Calculated properties

Crystal & Symmetry & Case & Method & Remark & Work function [eV] \\
\hline
YbIn3 & Pm-3m & (111) surface, 5.3 Å film & DFT-HSE06 & doubtful & 3.62 \\